DFT results

crystal	symmetry	case	theory	remark	defect formation enthalpy ΔHf [eV]
Ba2MgAg7	P-4m2	neutral Mg-on-Ba antisite, 30-atom cell, from the pure elements	MACE-MPA-0 (machine-learned potential)	-	1.61
OsBa2HO6	Cm, No. 8	V_O (q = 0) (site 1 of 5), 30-atom supercell, referenced to the pure elements	GGA-PBEsol	not the ground state	3.44
GaAl4B3P8	Cm	neutral Al vacancy (site 3 of 3), 32-atom cell, from the pure elements	DFT-LDA	doubtful: it includes the strain energy of another functional's geometry	2.69
LaMn7O12	Im-3	neutral O vacancy, 40-atom cell, from the pure elements	r²SCAN	-	4.27
GaIn2Mg6	P-62m, No. 189	V_Mg (q = 0) (13-fold site), 27-atom supercell, referenced to the pure elements	HSE	doubtful: it includes the strain energy of another functional's geometry	0.85
Zn2Cd3Mg3Se8	P-4, No. 81	V_Mg (q = 0) (site 2 of 2), 32-atom supercell, referenced to the pure elements	r²SCAN	-	5.28
Zn9Pt2Y3	C2/m, No. 12	V_Y (q = 0) (next to 4 Pt and 12 Zn), 28-atom supercell, referenced to the pure elements	vdW-DF	doubtful: it includes the strain energy of another functional's geometry	2.90
Sc2SnN	P63/mmc	neutral Sn interstitial, 32-atom cell, from the pure elements	GGA-PBEsol	-	6.38
AlGaBa2	R3m, No. 160	Ga_Al (q = 0), 28-atom supercell, referenced to the pure elements	optB88-vdW	doubtful: it includes the strain energy of another functional's geometry	-0.20
SiBiTe3	-	neutral Si-on-Bi antisite in a sheet, 30-atom cell, from the pure elements	MACE-MPA-0 (machine-learned potential)	-	1.02
Dion–Jacobson Nb3Ba2CsO10	-	V_Ba (q = 0), 32-atom supercell, referenced to the pure elements	SCAN	doubtful: it includes the strain energy of another functional's geometry	9.97
Zr2HfSe3Te3	P3m1, No. 156	V_Te (q = 0) (site 2 of 3), 36-atom supercell, referenced to the pure elements	HSE06+D3(BJ)	doubtful: it includes the strain energy of another functional's geometry	3.66
Ti5NbC2N4	P3m1	neutral Ti vacancy (site 5 of 5), 48-atom cell, from the pure elements	GGA-PBEsol	-	6.41
AgAu5Sb	P4/mmm, No. 123	V_Ag (q = 0), 28-atom supercell, referenced to the pure elements	PET-MAD-S 1.6 (machine-learned potential)	-	0.57
Cu3Ag2	P42/m, No. 84	V_Cu (q = 0) (next to 4 Ag and 8 Cu), Ag-rich case, periodic cell with 30 atoms	HSE	doubtful: it includes the strain energy of another functional's geometry	0.94
Ni4RhNb	F-43m, No. 216	V_Ni (q = 0), 24-atom supercell, referenced to the pure elements	r²SCAN	-	1.51
Li6CuB4O10	P1	neutral O vacancy (site 4 of 10), 42-atom cell, from the pure elements	BEEF-vdW	doubtful: it includes the strain energy of another functional's geometry	4.62
HfGe2SiO8	C2/m, No. 12	V_Ge (q = 0), 24-atom supercell, referenced to the pure elements	GGA-PBEsol	-	10.97
NaGeBiTe3	P3m1, No. 156	Bi_i (q = 0), 24-atom supercell, referenced to the pure elements	HSE	doubtful: it includes the strain energy of another functional's geometry	3.00
In4Ag2PdLa	R-3m, No. 166	V_In (q = 0) (4-fold site), 32-atom supercell, referenced to the pure elements	MACE-MPA-0 (machine-learned potential)	-	0.71
Pd2Te3	R-3, No. 148	V_Pd (q = 0) (8-fold site), Pd-rich case, periodic cell with 40 atoms	HSE	doubtful: it includes the strain energy of another functional's geometry	0.74
Sn2Hf3S3Se7	P3m1, No. 156	S_Sn (q = 0) (site 2 of 2), 45-atom supercell, referenced to the pure elements	BEEF-vdW	doubtful: it includes the strain energy of another functional's geometry	1.98
Cu8AgSe6	R-3, No. 148	V_Cu (q = 0) (7-fold site), 30-atom supercell, referenced to the pure elements	DFT-LDA	doubtful: it includes the strain energy of another functional's geometry	0.11
Ac2MgO4	I4/mmm, No. 139	V_Mg (q = 0), 35-atom supercell, referenced to the pure elements	MACE-MPA-0 (machine-learned potential)	-	5.75
Mg4CsAs3	P4/mmm, No. 123	Cs_i (q = 0), 32-atom supercell, referenced to the pure elements	r²SCAN	-	2.57
MoNb14Ta	P4/mmm, No. 123	V_Nb (q = 0) (site 3 of 5), 32-atom supercell, referenced to the pure elements	r²SCAN+SOC	doubtful: it includes the strain energy of another functional's geometry	2.84
Ag2SrSiSSe3	P1, No. 1	V_Se (q = 0) (site 1 of 3), 32-atom supercell, referenced to the pure elements	PET-MAD-S 1.6+D3(BJ) (machine-learned potential)	-	2.30
Co2Hf3Si4	C2/m	neutral Hf vacancy (13-fold site), 27-atom cell, from the pure elements	OFR2	doubtful: it includes the strain energy of another functional's geometry	3.14
AgMo7	P4/mmm, No. 123	Ag_Mo (q = 0) (site 3 of 3), Ag-rich case, periodic cell with 32 atoms	r²SCAN+SOC	doubtful: it includes the strain energy of another functional's geometry	1.93
Rh3IrGe4	Pm	neutral Ge vacancy (site 3 of 4), 32-atom cell, from the pure elements	r²SCAN	-	3.11
AlGa6InN8	F-43m, No. 216	Al_Ga (q = 0), 32-atom supercell, referenced to the pure elements	GGA-PBEsol	-	-1.73
Hf2PdNi3Al2	P-4m2	neutral Pd-on-Ni antisite (site 1 of 3), 32-atom cell, from the pure elements	r²SCAN	-	-0.18